DFT results

DFT-PBEsol run on NiSn2 (space group Fm-3m) finished: volume = 19.8 Å^3/atom
DFT-r2SCAN run on Mg2Sb3As (space group C2) finished: volume = 29.3 Å^3/atom